Computed values

- trigonal Rh9La3B2As [P-3m1, no. 164]: DFT-r2SCAN elastic stiffness constant C11 198 GPa, elastic stiffness constant C12 140 GPa, elastic stiffness constant C13 151 GPa, elastic stiffness constant C33 183 GPa, elastic stiffness constant C44 66.1 GPa, elastic stiffness constant C14 -41.1 GPa
- orthorhombic InSrRb2Sb2 [Ibam, no. 72]: r²SCAN+rVV10 mean Bader basin volume V_Bader of Rb 34.2 Å³, mean Bader basin volume V_Bader of Sr 22.7 Å³, mean Bader basin volume V_Bader of In 30.3 Å³, mean Bader basin volume V_Bader of Sb 59.6 Å³
- triclinic HfCu2NaCl8 [P-1, no. 2]: r²SCAN+U+rVV10 average spin moment per Cu atom including induced moments 0.50 μB
- WP4O12 [C2/c]: r²SCAN+U atomic volume 13.7 A^3/atom